DFT results

Crystal; Symmetry; System; Functional; Remark; Result
Cs₂PbSi; Cmcm; -; HSE06; -; calculated bandgap 0.00 eV
Hf₂RuNiBi₂; I4̄2d; -; r2SCAN; -; atomic volume 20.8 Å³ per atom
Cu₃ClI₂; Imm2; -; PET-MAD-S 1.6 (machine-learned potential); -; bulk modulus B_0 49 GPa
Ta₂HfC; P6₃/mmc; under 15 GPa; r2SCAN; -; atomic volume 14.9 Å³ per atom
K₂BaCd₂Te₄; C2/m; -; r2SCAN; -; atomic volume 39.6 Å³ per atom
Ta2Ag2C; R-3m; -; HSE06; -; calculated bandgap 0.00 eV
Ba₂NiP₂; I4/mmm; -; PET-OMat-S (machine-learned potential); -; softest optical mode frequency at q = 0 (negative if unstable) 41.80 1/cm
K₂Li₂HfS₄; C2/m; lattice fixed to that of K₂Li₂HfSe₄; SCAN; doubtful; electron effective mass m* 0.62 m₀
TaW₂Al; Fm3̄m; -; PET-OMat-S (machine-learned potential); -; ΔH_f 0.14 eV/atom
Ta₂WMo₆; C2/m; +2% [001] uniaxial strain; r2SCAN; -; "longest Mo bond length in the first coordination shell 2.813 Å; mean lateral strain ε_lat -0.587 %"
Rb₃ReO₄; Imm2; -; HSEsol; -; calculated minimum direct energy gap 3.102 eV
Ag₂HgSiSe₃Te; Cm; -; PET-OMat-S (machine-learned potential); -; atomic volume 28.1 Å³ per atom